## Fe2CoPd (P-6m2, no. 187)
EAM (force field) results
VRH shear modulus G: 43.90 GPa
E_Hill: 120.3 GPa
stiffness matrix element C11: 221.9 GPa
stiffness matrix element C12: 152.1 GPa
stiffness matrix element C13: 99.04 GPa
stiffness matrix element C33: 250.0 GPa

## HfSSe (P3m1, no. 156)
MACE-MPA-0+D3(BJ) (machine-learned potential) results
VRH shear modulus G: 25.04 GPa
E_Hill: 60.95 GPa
stiffness matrix element C11: 132.4 GPa
stiffness matrix element C12: 22.54 GPa
stiffness matrix element C13: 7.54 GPa
stiffness matrix element C33: 39.84 GPa

## lutetium orthoniobate (P2_1, no. 4)
MACE-MPA-0 (machine-learned potential) results
VRH shear modulus G: 79.89 GPa
E_Hill: 208.7 GPa
isotropic Poisson ratio (VRH): 0.306
speed of sound (longitudinal, polycrystalline): 6.112 km/s
speed of sound (shear waves, polycrystal): 3.232 km/s
Debye temperature derived from elastic moduli: 469.7 K

## InAlPBi (R3m, no. 160)
GGA-PBEsol results
VRH shear modulus G: 24.71 GPa
E_Hill: 63.76 GPa
stiffness matrix element C11: 88.73 GPa
stiffness matrix element C12: 35.42 GPa
stiffness matrix element C13: 27.46 GPa
stiffness matrix element C33: 97.77 GPa

## Pb3Si (R3m, no. 160)
MACE-MPA-0 (machine-learned potential) results
VRH shear modulus G: 5.83 GPa
E_Hill: 16.57 GPa
stiffness matrix element C11: 43.62 GPa
stiffness matrix element C12: 28.82 GPa
stiffness matrix element C13: 30.38 GPa
stiffness matrix element C33: 45.28 GPa

## ordered Mg0.5Cd0.5Te (R3m, no. 160)
PBEsol+D3 results
VRH shear modulus G: 11.72 GPa
E_Hill: 32.12 GPa
stiffness matrix element C11: 61.48 GPa
stiffness matrix element C12: 34.09 GPa
stiffness matrix element C13: 30.22 GPa

## TaNb3As2Sb2 (Cm, no. 8)
MACE-MPA-0 (machine-learned potential) results
VRH shear modulus G: 81.03 GPa
E_Hill: 208.0 GPa
isotropic Poisson ratio (VRH): 0.283
speed of sound (longitudinal, polycrystalline): 5.434 km/s
speed of sound (shear waves, polycrystal): 2.988 km/s
Debye temperature derived from elastic moduli: 368.3 K

## H2CdGeO4 (Pm, no. 6)
MACE-MPA-0 (machine-learned potential) results
VRH shear modulus G: 55.66 GPa
E_Hill: 142.7 GPa
isotropic Poisson ratio (VRH): 0.281
speed of sound (longitudinal, polycrystalline): 5.757 km/s
speed of sound (shear waves, polycrystal): 3.176 km/s
Debye temperature derived from elastic moduli: 498.5 K

## Ru2CoPtSi8 (P2/m, no. 10)
PET-OMat-S (machine-learned potential) results
VRH shear modulus G: 37.59 GPa
E_Hill: 104.5 GPa
isotropic Poisson ratio (VRH): 0.390
speed of sound (longitudinal, polycrystalline): 5.748 km/s
speed of sound (shear waves, polycrystal): 2.444 km/s
Debye temperature derived from elastic moduli: 333.7 K

## GeSi3 (R-3m)
MACE-MPA-0 (machine-learned potential) results
VRH shear modulus G: 45.95 GPa
E_Hill: 116.0 GPa
stiffness matrix element C11: 151.2 GPa
stiffness matrix element C12: 50.13 GPa
stiffness matrix element C13: 41.14 GPa
stiffness matrix element C33: 163.9 GPa

## TiVMoSi6 (P2, no. 3)
PET-MAD-S 1.6 (machine-learned potential) results
VRH shear modulus G: 148.8 GPa
E_Hill: 345.5 GPa
isotropic Poisson ratio (VRH): 0.161
speed of sound (longitudinal, polycrystalline): 8.483 km/s
speed of sound (shear waves, polycrystal): 5.392 km/s
Debye temperature derived from elastic moduli: 748.8 K

## Cs2HgS2O6 (R-3m, no. 166)
GGA-PBEsol results
VRH shear modulus G: 9.00 GPa
E_Hill: 24.93 GPa
stiffness matrix element C11: 69.17 GPa
stiffness matrix element C12: 57.15 GPa
stiffness matrix element C13: 20.89 GPa